First-principles data

Compound, Space group, Case, Functional, Remark, Result
oP10-chromium tetraboride(001), -, 5.7 Å slab, r²SCAN+rVV10, -, surface energy γ 3.57 J/m2
Hf₃Pt, "Pm3̄n, #223", -, r²SCAN, -, V/N 19.3 Å^3/atom
ZrTaMo₂S₈, "P6̄m2, #187", "neutral sulfur monovacancy (site 3 of 4), cell size N_atoms = 36", HSE, "doubtful: the cells may differ in a second way, such as a distortion that only some of them made, so their differences needn't come from the stated change", DOS within ~0.4 eV of EF 0.221 states/eV per atom
BaSrCoVO₆, "F4̄3m, #216", -, SG4, -, bulk modulus K 183 GPa